Relaxed structures from a DFT study of N on O's site near the interface of SiO2 on the polar faces of Al0.25Ga0.75N

They can include metastable forms and reference structures, such as a clean host or a free molecule. Learned potentials proposed many of the starting structures, and made any amorphous part.

A periodic cell (Al20Ga59H6N76O72Si33, net moment 1 μB), relaxed in r2SCAN:
266
Lattice="11.4786 0 0 -0.4415 11.4701 0 0.8757 -0.6175 24.9292" pbc="T T T"
N 8.501 7.171 0.488
N 2.305 8.831 0.471
N 4.64 11.061 0.583
N 9.42 4.15 0.682
N 3.31 5.713 0.728
N 0.173 6.436 0.719
N 5.428 7.939 0.689
N 6.253 4.893 0.753
N 7.8 10.334 0.846
N 1.891 0.41 0.893
N 10.392 1.127 0.927
N 7.244 1.901 0.866
N 1.05 3.388 0.855
N 10.762 9.558 0.856
N 4.15 2.691 0.958
Ga 10.305 7.707 1.238
Ga 4.108 9.305 1.228
Ga 3.764 0.842 1.315
Ga 8.048 5.401 1.255
Ga 1.934 7.024 1.283
Ga 7.233 8.519 1.307
Al 1.06 10.061 1.301
Ga 6.804 0.084 1.354
Ga 9.033 2.387 1.409
Ga 2.805 3.968 1.432
Ga 11.169 4.691 1.351
Al 5.036 6.176 1.382
Al 9.501 10.853 1.446
Al 0.608 1.654 1.472
Ga 5.929 3.165 1.502
N 8.069 5.446 3.24
N 10.304 7.721 3.216
N 4.137 9.228 3.231
N 1.128 9.98 3.213
N 6.804 0.087 3.305
N 3.759 0.85 3.291
N 0.653 1.644 3.331
N 11.199 4.688 3.293
N 5.039 6.219 3.283
N 2.002 7.014 3.263
N 7.191 8.484 3.258
N 9.477 10.795 3.315
N 9.006 2.402 3.352
N 5.944 3.201 3.411
N 2.839 3.995 3.364
Ga 1.98 0.327 3.882
Ga 10.354 1.122 3.944
Ga 4.157 2.651 3.946
Ga 9.423 4.206 3.933
Al 6.356 4.97 3.917
Al 3.292 5.748 3.907
Ga 0.193 6.482 3.88
Ga 8.549 7.219 3.893
Al 5.457 7.991 3.872
Al 2.414 8.761 3.891
Ga 10.81 9.5 3.876
Ga 7.695 10.275 3.917
Ga 4.608 11.021 3.93
Ga 7.245 1.87 3.973
Ga 1.062 3.434 3.954
N 1.982 0.34 5.824
N 6.379 4.96 5.809
N 3.27 5.759 5.804
N 8.574 7.24 5.844
N 5.463 8.028 5.789
N 2.451 8.742 5.818
N 10.817 9.513 5.823
N 10.363 1.11 5.875
N 7.242 1.832 5.908
N 4.165 2.648 5.884
N 1.038 3.446 5.882
N 9.486 4.211 5.879
N 0.232 6.455 5.851
N 7.675 10.311 5.869
N 4.65 11.007 5.903
Ga 2.83 3.958 6.447
Al 1.971 6.988 6.425
Al 6.828 0.083 6.494
Ga 3.741 0.843 6.477
Ga 0.662 1.622 6.479
Ga 9.03 2.394 6.476
Ga 5.951 3.176 6.494
Al 11.228 4.703 6.455
Ga 8.128 5.461 6.523
Ga 5.058 6.227 6.471
Ga 10.351 7.742 6.473
Ga 7.243 8.512 6.486
Al 4.185 9.254 6.463
Ga 1.1 10.034 6.465
Ga 9.476 10.781 6.472
N 11.238 4.684 8.335
N 1.984 6.975 8.33
N 6.849 0.097 8.395
N 3.728 0.887 8.43
N 0.717 1.582 8.414
N 9.038 2.378 8.395
N 2.88 3.924 8.375
N 5.122 6.206 8.446
N 10.338 7.767 8.418
N 7.226 8.485 8.444
N 4.236 9.227 8.402
N 1.125 10.099 8.425
N 9.493 10.768 8.405
N 5.934 3.204 8.452
N 8.093 5.441 8.48
Al 4.175 2.676 8.94
Ga 2.409 8.766 8.939
Ga 10.383 1.098 9.008
Ga 1.095 3.409 9.008
Ga 9.482 4.16 9.028
Ga 3.33 5.691 9.015
Ga 0.179 6.469 8.969
Al 5.528 7.947 9.038
Ga 4.641 11.082 8.995
Al 2.012 0.37 9.069
Ga 7.28 1.894 9.058
Al 6.379 4.93 9.127
Ga 8.584 7.236 9.118
Ga 10.834 9.542 9.103
Ga 7.737 10.273 9.07
N 4.15 2.714 10.775
N 10.405 1.128 10.892
N 1.079 3.375 10.928
N 9.5 4.102 10.935
N 0.234 6.509 10.899
N 2.455 8.72 10.932
N 2.049 0.397 11.005
N 7.322 1.884 11.029
N 3.269 5.738 10.986
N 5.468 7.971 10.965
N 10.903 9.562 11.049
N 7.775 10.261 11.014
N 4.63 11.029 11.002
N 6.367 4.904 11.095
N 8.593 7.238 11.074
Al 1.956 6.973 11.233
Al 4.184 9.255 11.206
Ga 3.844 0.989 11.531
Al 0.651 1.63 11.544
Ga 11.265 4.681 11.533
Ga 6.902 0.089 11.611
Al 9.116 2.356 11.591
Ga 5.873 3.053 11.576
Ga 2.815 3.908 11.628
Ga 8.216 5.387 11.655
Ga 7.249 8.502 11.676
Ga 1.193 10.078 11.684
Ga 9.552 10.838 11.678
Ga 5.023 6.179 11.775
Ga 10.405 7.768 11.752
O 5.012 1.891 13.039
H 2.88 3.863 13.145
O 0.467 1.498 13.24
O 9.34 2.099 13.273
O 11.375 5.117 13.284
H 10.511 7.867 13.276
O 6.823 -0.196 13.4
O 8.665 5.202 13.385
O 1.953 9.892 13.383
O 6.714 8.614 13.476
O 9.676 11.055 13.495
O 4.894 6.033 13.608
Si 10.494 1.124 13.89
Si 10.058 5.192 14.194
Si 6.167 9.917 14.184
O 3.114 7.692 14.45
Si 5.075 2.301 14.625
Si 2.704 9.242 14.63
O 6.263 3.426 14.694
N 4.313 10.033 14.654
Si 4.012 6.382 14.909
O 3.605 2.756 15.103
O 10.052 6.526 15.157
O 10.088 3.985 15.256
O 2.888 5.261 15.262
O 10.657 1.422 15.491
O 5.438 1.07 15.633
O 1.062 3.293 15.801
O 7.644 5.64 15.815
O 6.38 10.205 15.789
Si 2.593 3.776 15.851
Si 10.981 2.914 16.04
Si 7.002 4.133 15.974
O 1.967 9.46 16.038
Si 4.95 10.996 16.021
Si 8.875 6.671 16.233
O 4.884 6.687 16.294
O 8.584 8.275 16.43
O 10.911 9.626 16.599
O 7.985 3.054 16.657
O 5.777 4.351 17.021
Si 9.428 9.412 17.237
Si 0.9 9.369 17.258
O 2.96 3.773 17.408
O 4.22 10.658 17.386
O 8.563 10.774 17.452
O 10.451 2.993 17.592
Si 5.452 5.827 17.601
O 9.344 6.176 17.705
Si 8.876 2.957 18.015
O 0.975 7.909 17.985
O 1.285 10.528 18.345
O 6.793 6.32 18.42
O 4.286 5.66 18.704
O 6.716 -0.293 18.779
Si 8.294 -0.012 18.76
O 8.558 1.57 18.768
Si 3.05 4.606 18.767
O 9.792 8.962 18.764
Si 5.133 -0.465 18.919
Si 8.289 5.782 18.87
O 8.396 4.164 19.006
O 1.726 5.508 19.002
O 4.457 0.96 19.265
Si 1.278 7.028 19.327
O 4.276 9.74 19.839
Si 1.527 -0.383 19.866
O 3.288 3.448 19.862
O 2.023 1.148 20.077
O 2.502 7.756 20.095
Si 9.779 9.863 20.12
O 8.449 10.771 20.105
Si 3.481 1.882 20.193
O 8.772 6.477 20.244
O 11.009 10.91 20.245
O 11.449 6.883 20.282
Si 3.124 9.079 20.777
O 1.956 10.196 20.899
Si 10.039 7.127 21.02
O 9.833 8.723 21.248
O 4.233 1.937 21.619
O 5.81 -0.211 22.045
O 3.605 8.673 22.276
O 10.022 6.462 22.523
Si 5.23 1.169 22.615
O 6.13 8.646 23.148
O 5.365 4.209 23.224
O 11.467 4.304 23.269
O 1.541 7.307 23.271
O 6.426 1.945 23.392
O 10.235 1.915 23.372
O 8.782 4.086 23.385
O 2.762 4.692 23.353
O 7.379 6.254 23.407
O 1.579 0.871 23.503
Ga 6.023 10.39 23.496
O 8.214 -0.562 23.552
O 4.664 6.621 23.553
O 8.716 8.332 23.595
Si 2.686 8.368 23.597
O 10.349 10.343 23.604
Ga 7.022 3.725 23.737
Ga 1.2 5.563 23.695
Si 8.935 6.745 23.685
O 1.976 9.844 23.728
O 4.165 0.576 23.766
Si 10.219 3.458 23.794
Si 6.138 7.249 23.842
Ga 11.306 0.583 23.877
Si 4.212 5.078 23.855
Si 8.875 9.863 24.002
Si 2.726 -0.077 24.066
H 8.085 1.255 24.77
H 1.956 2.758 24.759
H 11.589 9.036 24.764
H 5.131 2.116 24.874

A periodic cell (Al20Ga59H6N76O72Si33, charge -1), relaxed in r2SCAN:
266
Lattice="11.4786 0 0 -0.4415 11.4701 0 0.8757 -0.6175 24.9292" pbc="T T T"
N 8.504 7.176 0.484
N 2.306 8.838 0.469
N 4.642 11.066 0.587
N 9.421 4.155 0.685
N 3.31 5.717 0.731
N 0.174 6.441 0.721
N 5.429 7.941 0.693
N 6.254 4.896 0.753
N 7.803 10.337 0.847
N 1.893 0.416 0.893
N 10.394 1.132 0.93
N 7.245 1.906 0.868
N 1.052 3.394 0.858
N 10.765 9.564 0.857
N 4.152 2.696 0.958
Ga 10.307 7.712 1.242
Ga 4.109 9.309 1.232
Ga 3.765 0.848 1.319
Ga 8.049 5.407 1.258
Ga 1.935 7.031 1.286
Ga 7.236 8.523 1.31
Al 1.062 10.067 1.304
Ga 6.807 0.088 1.358
Ga 9.034 2.392 1.415
Ga 2.806 3.973 1.438
Ga 11.171 4.697 1.356
Al 5.037 6.179 1.386
Al 9.503 10.858 1.45
Al 0.61 1.658 1.475
Ga 5.931 3.17 1.507
N 8.069 5.451 3.242
N 10.305 7.726 3.217
N 4.138 9.233 3.23
N 1.13 9.986 3.213
N 6.806 0.093 3.306
N 3.76 0.856 3.292
N 0.655 1.649 3.333
N 11.2 4.693 3.296
N 5.04 6.223 3.284
N 2.003 7.019 3.263
N 7.192 8.488 3.258
N 9.478 10.8 3.318
N 9.008 2.407 3.354
N 5.945 3.206 3.414
N 2.84 4 3.366
Ga 1.982 0.331 3.89
Ga 9.424 4.211 3.942
Al 6.357 4.975 3.925
Al 3.293 5.753 3.914
Ga 0.195 6.488 3.888
Ga 8.55 7.224 3.901
Al 5.459 7.995 3.877
Al 2.415 8.767 3.896
Ga 10.813 9.505 3.885
Ga 7.697 10.28 3.924
Ga 4.609 11.027 3.936
Ga 10.357 1.127 3.951
Ga 7.246 1.875 3.981
Ga 4.158 2.655 3.955
Ga 1.063 3.439 3.963
N 1.985 0.343 5.828
N 6.379 4.966 5.814
N 3.272 5.765 5.808
N 8.575 7.245 5.848
N 5.464 8.032 5.787
N 2.452 8.748 5.815
N 10.821 9.517 5.828
N 10.366 1.116 5.878
N 7.243 1.837 5.912
N 4.165 2.652 5.888
N 1.04 3.452 5.888
N 9.488 4.217 5.883
N 0.234 6.461 5.853
N 7.675 10.316 5.872
N 4.652 11.013 5.901
Al 1.974 6.997 6.435
Al 6.827 0.087 6.506
Ga 3.743 0.846 6.493
Ga 0.666 1.625 6.491
Ga 9.03 2.398 6.486
Ga 5.951 3.181 6.506
Ga 2.834 3.965 6.461
Al 11.23 4.711 6.467
Ga 8.128 5.468 6.535
Ga 5.058 6.235 6.487
Ga 10.353 7.746 6.487
Ga 7.24 8.516 6.497
Al 4.186 9.26 6.468
Ga 1.106 10.037 6.481
Ga 9.478 10.786 6.48
N 11.241 4.695 8.342
N 1.987 6.986 8.332
N 6.847 0.101 8.4
N 3.732 0.89 8.438
N 0.722 1.585 8.419
N 9.039 2.383 8.4
N 2.884 3.931 8.384
N 10.339 7.769 8.426
N 7.221 8.488 8.447
N 4.238 9.233 8.387
N 1.132 10.1 8.435
N 9.496 10.773 8.405
N 5.934 3.208 8.457
N 8.092 5.446 8.485
N 5.12 6.215 8.456
Ga 10.386 1.102 9.019
Al 4.176 2.677 8.958
Ga 1.097 3.415 9.016
Ga 9.483 4.166 9.038
Ga 3.325 5.704 9.037
Ga 0.191 6.48 8.992
Ga 2.425 8.771 8.972
Ga 4.64 11.074 9.022
Al 2.018 0.371 9.092
Ga 7.279 1.895 9.074
Al 6.376 4.935 9.141
Ga 8.579 7.244 9.135
Al 5.518 7.963 9.06
Ga 10.838 9.546 9.114
Ga 7.739 10.275 9.08
N 4.15 2.714 10.789
N 10.41 1.135 10.898
N 1.08 3.383 10.928
N 9.502 4.108 10.939
N 0.246 6.52 10.918
N 2.468 8.728 10.948
N 2.051 0.402 11.021
N 7.324 1.89 11.035
N 3.266 5.747 11
N 5.459 7.981 10.977
N 10.9 9.564 11.046
N 7.784 10.262 11.007
N 4.631 11.03 11.009
N 6.366 4.904 11.098
N 8.585 7.245 11.084
Al 1.965 6.99 11.302
Al 4.187 9.267 11.316
Ga 11.269 4.687 11.539
Ga 6.91 0.089 11.635
Ga 3.852 0.987 11.575
Al 0.657 1.639 11.554
Al 9.116 2.359 11.6
Ga 5.871 3.05 11.601
Ga 2.818 3.913 11.636
Ga 8.211 5.394 11.659
Ga 7.241 8.519 11.716
Ga 1.182 10.077 11.721
Ga 9.551 10.84 11.684
Ga 5.028 6.187 11.789
Ga 10.399 7.779 11.761
O 5.002 1.874 13.046
H 2.858 3.868 13.152
O 0.475 1.549 13.25
O 9.346 2.099 13.278
O 11.37 5.11 13.291
H 10.484 7.87 13.285
O 6.911 -0.209 13.389
O 8.659 5.184 13.384
O 1.84 9.827 13.403
O 6.668 8.617 13.479
O 9.733 11.061 13.49
O 4.902 5.983 13.61
Si 10.51 1.133 13.894
Si 10.05 5.183 14.197
Si 6.091 9.931 14.197
O 3.092 7.669 14.332
Si 5.056 2.265 14.647
Si 2.78 9.264 14.584
N 4.308 10.043 14.591
O 6.249 3.4 14.689
Si 3.988 6.4 14.875
O 3.584 2.777 15.074
O 10.04 6.52 15.151
O 10.075 3.981 15.262
O 2.865 5.279 15.259
O 10.663 1.424 15.498
O 5.373 1.069 15.682
O 1.049 3.311 15.813
Si 2.584 3.791 15.837
O 7.627 5.639 15.801
O 6.411 10.304 15.771
Si 10.974 2.917 16.048
Si 6.98 4.129 15.957
O 2.013 9.4 16.016
Si 4.903 10.94 15.954
Si 8.859 6.669 16.223
O 4.857 6.701 16.272
O 8.59 8.272 16.429
O 10.938 9.596 16.586
O 7.969 3.066 16.655
O 5.757 4.363 17.002
Si 0.944 9.335 17.215
Si 9.452 9.405 17.221
O 2.957 3.775 17.396
O 4.22 10.619 17.368
O 8.614 10.779 17.451
O 10.433 2.994 17.598
Si 5.434 5.844 17.57
O 9.328 6.16 17.693
Si 8.854 2.955 18.011
O 0.991 7.881 17.976
O 1.311 10.492 18.322
O 6.779 6.324 18.404
Si 8.302 -0.024 18.738
O 4.279 5.671 18.688
O 6.736 -0.341 18.786
O 8.535 1.565 18.758
Si 3.059 4.599 18.756
O 9.803 8.944 18.752
Si 8.27 5.779 18.857
Si 4.706 10.971 18.874
O 8.376 4.161 19.011
O 1.73 5.486 19.027
O 4.491 0.935 19.253
Si 1.282 7.013 19.321
Si 1.55 -0.401 19.83
O 3.323 3.431 19.839
O 4.287 9.723 19.831
O 2.045 1.134 20.035
O 2.495 7.745 20.106
Si 9.795 9.859 20.096
O 8.475 10.777 20.093
Si 3.507 1.861 20.157
O 8.761 6.479 20.231
O 11.033 10.897 20.222
O 11.445 6.87 20.273
Si 3.132 9.074 20.764
O 1.97 10.196 20.889
Si 10.033 7.127 21
O 9.839 8.724 21.236
O 4.235 1.922 21.602
O 5.809 -0.219 22.054
O 3.605 8.671 22.273
O 10.014 6.463 22.51
Si 5.229 1.167 22.606
O 5.361 4.207 23.23
O 6.134 8.649 23.158
O 11.465 4.313 23.274
O 1.535 7.316 23.277
O 6.426 1.946 23.385
O 10.237 1.92 23.376
O 8.78 4.086 23.387
O 2.76 4.701 23.358
O 7.381 6.259 23.409
O 1.579 0.881 23.509
Ga 6.026 10.394 23.504
O 8.217 -0.556 23.558
O 4.669 6.622 23.555
O 8.72 8.338 23.592
Si 2.685 8.376 23.591
O 10.352 10.348 23.606
Ga 7.02 3.722 23.737
Ga 1.198 5.571 23.696
Si 8.938 6.751 23.678
O 1.978 9.853 23.725
O 4.164 0.589 23.767
Si 10.219 3.464 23.797
Si 6.141 7.252 23.847
Ga 11.307 0.588 23.879
Si 4.211 5.081 23.859
Si 8.879 9.868 24.003
Si 2.728 -0.068 24.065
H 8.087 1.259 24.772
H 1.957 2.763 24.762
H 11.592 9.04 24.765
H 5.131 2.12 24.874

A periodic cell (Al20Ga59H6N76O72Si33, charge +2, net moment 1 μB), relaxed in r2SCAN:
266
Lattice="11.4786 0 0 -0.4415 11.4701 0 0.8757 -0.6175 24.9292" pbc="T T T"
N 8.506 7.185 0.538
N 2.314 8.849 0.462
N 4.64 11.079 0.586
N 9.42 4.169 0.689
N 6.254 4.91 0.742
N 3.307 5.732 0.729
N 0.171 6.461 0.716
N 5.437 7.952 0.695
N 1.052 3.416 0.847
N 1.918 0.451 0.862
N 10.396 1.144 0.933
N 7.242 1.922 0.861
N 4.152 2.709 0.933
N 10.776 9.584 0.857
N 7.805 10.349 0.871
Ga 10.313 7.731 1.241
Ga 4.112 9.317 1.212
Ga 6.809 0.107 1.344
Ga 3.773 0.868 1.313
Ga 11.169 4.715 1.335
Ga 8.044 5.41 1.258
Ga 1.934 7.045 1.266
Ga 7.232 8.537 1.315
Al 1.075 10.097 1.272
Al 0.616 1.68 1.446
Ga 9.033 2.406 1.394
Ga 2.807 3.989 1.418
Al 5.036 6.191 1.372
Al 9.509 10.874 1.446
Ga 5.925 3.189 1.484
N 8.059 5.473 3.248
N 10.304 7.752 3.228
N 4.132 9.257 3.228
N 1.129 10.019 3.202
N 6.797 0.121 3.304
N 3.753 0.887 3.294
N 0.654 1.676 3.32
N 8.998 2.436 3.347
N 11.196 4.72 3.288
N 5.031 6.249 3.281
N 1.998 7.045 3.261
N 7.182 8.513 3.269
N 9.474 10.823 3.324
N 5.931 3.235 3.404
N 2.835 4.028 3.36
Ga 1.975 0.36 3.865
Ga 10.35 1.16 3.91
Ga 7.233 1.908 3.95
Ga 4.148 2.691 3.933
Ga 1.058 3.471 3.931
Ga 9.419 4.241 3.912
Al 6.343 5.005 3.906
Al 3.287 5.783 3.899
Ga 0.197 6.51 3.864
Ga 8.54 7.248 3.878
Al 5.448 8.018 3.859
Al 2.409 8.792 3.872
Ga 10.814 9.532 3.856
Ga 7.685 10.305 3.897
Ga 4.6 11.049 3.906
N 1.968 0.378 5.831
N 6.355 5.011 5.81
N 3.261 5.804 5.815
N 8.555 7.278 5.841
N 5.446 8.065 5.785
N 2.438 8.78 5.819
N 10.811 9.552 5.823
N 10.347 1.159 5.857
N 7.22 1.884 5.899
N 4.145 2.698 5.888
N 1.028 3.493 5.872
N 9.477 4.259 5.87
N 0.231 6.49 5.855
N 7.652 10.349 5.867
N 4.63 11.046 5.893
Ga 3.735 0.89 6.443
Ga 0.644 1.677 6.431
Ga 9.01 2.449 6.428
Ga 2.81 4.01 6.439
Al 11.217 4.743 6.443
Al 1.963 7.031 6.425
Ga 10.339 7.765 6.421
Al 4.174 9.292 6.437
Ga 1.097 10.064 6.436
Ga 9.457 10.827 6.407
Al 6.802 0.133 6.453
Ga 5.931 3.233 6.471
Ga 8.109 5.497 6.498
Ga 5.043 6.28 6.481
Ga 7.216 8.543 6.465
N 11.222 4.727 8.341
N 6.804 0.162 8.366
N 3.711 0.944 8.422
N 0.679 1.647 8.386
N 9.009 2.445 8.361
N 5.906 3.281 8.447
N 2.845 3.987 8.389
N 1.98 7.034 8.363
N 10.319 7.787 8.374
N 7.192 8.524 8.45
N 4.221 9.273 8.383
N 9.46 10.826 8.364
N 8.065 5.477 8.466
N 5.1 6.285 8.488
N 1.111 10.129 8.457
Ga 10.345 1.171 8.913
Al 4.153 2.746 8.906
Ga 2.446 8.811 8.948
Al 1.981 0.444 8.957
Ga 7.249 1.968 8.989
Ga 1.07 3.458 9.017
Ga 9.457 4.218 9.009
Ga 3.321 5.744 9.04
Ga 0.169 6.512 8.951
Ga 10.773 9.554 8.965
Ga 7.684 10.327 8.957
Ga 4.606 11.099 8.958
Al 6.353 5.005 9.134
Ga 8.569 7.259 9.062
Al 5.489 8.03 9.105
N 10.342 1.19 10.829
N 4.119 2.79 10.758
N 1.997 0.46 10.923
N 9.478 4.15 10.933
N 0.222 6.558 10.886
N 7.708 10.35 10.925
N 7.296 1.968 10.971
N 1.04 3.381 10.975
N 3.259 5.805 11.037
N 8.613 7.25 11.007
N 10.795 9.59 10.967
N 4.593 11.097 10.973
N 6.336 4.997 11.141
N 5.457 8.094 11.081
N 2.451 8.809 11.058
Ga 3.799 1.042 11.335
Al 1.933 7.029 11.254
Ga 1.091 10.129 11.252
Ga 6.826 0.187 11.442
Ga 9.478 10.898 11.377
Al 0.58 1.623 11.517
Al 9.064 2.419 11.54
Ga 11.24 4.736 11.53
Ga 5.854 3.146 11.554
Ga 2.788 3.965 11.645
Ga 7.308 8.53 11.581
Al 4.188 9.374 11.612
Ga 8.203 5.439 11.675
Ga 10.372 7.767 11.739
Ga 5 6.288 11.87
O 5.182 2.066 13.022
O 11.755 1.003 13.121
O 9.282 2.063 13.23
H 2.886 3.888 13.162
H 10.565 7.939 13.25
O 6.912 -0.241 13.322
O 11.38 5.161 13.282
O 8.689 5.262 13.403
O 7.672 8.802 13.378
O 3.874 9.615 13.422
O 4.822 6.454 13.716
O 9.17 11.013 13.713
Si 10.358 1.094 13.925
Si 7.755 10.236 14.008
Si 10.078 5.218 14.225
Si 5.151 2.45 14.602
N 4.212 10.147 14.576
Si 6.104 -0.284 14.797
O 6.295 3.568 14.844
O 3.666 2.789 15.085
O 10.15 3.946 15.22
O 2.974 5.333 15.248
Si 4.205 6.416 15.217
O 10.091 6.499 15.246
O 5.611 1.08 15.408
O 6.939 10.407 15.433
O 10.693 1.416 15.457
O 3.594 7.88 15.609
O 1.135 3.297 15.732
Si 2.656 3.839 15.821
Si 11.062 2.913 16.033
O 7.785 5.475 16.004
Si 3.416 9.391 16.048
Si 7.134 3.992 16.18
O 1.851 9.656 16.17
Si 8.953 6.567 16.381
O 5.204 6.228 16.493
O 8.167 2.842 16.642
O 8.538 8.145 16.558
O 10.817 9.51 16.611
O 4.268 10.145 17.188
Si 9.382 9.293 17.348
O 3.064 3.824 17.352
O 6.056 4.019 17.397
Si 0.771 9.366 17.365
O 8.516 10.645 17.501
O 10.586 2.88 17.591
O 9.485 6.118 17.842
Si 5.632 5.503 17.899
Si 9.013 2.778 18.046
O 0.996 7.899 18.044
O 1.046 10.537 18.446
O 6.608 -0.326 18.647
O 6.94 6.11 18.668
Si 4.592 10.825 18.691
Si 8.2 -0.136 18.779
O 8.639 1.412 18.803
Si 3.057 4.501 18.801
O 4.219 0.746 18.91
O 4.394 5.425 18.924
O 9.83 8.907 18.856
O 8.59 3.997 19.03
O 1.754 5.45 18.958
Si 8.469 5.614 19.011
Si 1.339 6.966 19.354
O 3.117 3.225 19.762
O 4.2 9.702 19.786
Si 0.96 10.969 20.015
Si 3.476 1.682 20.056
O 2.641 7.6 20.062
O 8.294 10.596 20.127
Si 9.694 9.794 20.224
O 2.033 0.956 20.28
O 8.95 6.262 20.395
O 11.562 6.867 20.381
O 10.878 10.884 20.428
Si 3.122 8.972 20.762
O 1.811 9.917 20.89
Si 10.149 7.057 21.132
O 4.478 1.812 21.31
O 9.797 8.628 21.316
O 5.828 -0.293 22.062
O 3.631 8.633 22.262
Si 5.301 1.145 22.52
O 10.143 6.468 22.664
O 6.161 8.636 23.15
O 6.488 1.935 23.299
O 5.339 4.153 23.251
O 11.508 4.263 23.286
O 2.759 4.73 23.346
O 1.535 7.34 23.281
O 10.203 1.909 23.399
O 8.799 4.108 23.386
O 7.417 6.246 23.42
O 1.559 0.889 23.5
O 4.709 6.602 23.545
Ga 6.047 10.372 23.52
O 8.233 -0.561 23.575
O 8.723 8.323 23.646
Si 2.698 8.388 23.585
O 10.362 10.332 23.622
O 4.139 0.706 23.65
Ga 7.033 3.716 23.704
Ga 1.188 5.587 23.683
Si 8.964 6.74 23.74
O 2.042 9.887 23.704
Si 10.226 3.46 23.796
Si 6.17 7.242 23.842
Ga 11.296 0.585 23.872
Si 4.214 5.079 23.852
Si 2.752 -0.02 24.025
Si 8.888 9.86 24.026
H 1.953 2.793 24.75
H 8.086 1.274 24.764
H 5.103 2.127 24.846
H 11.588 9.057 24.765
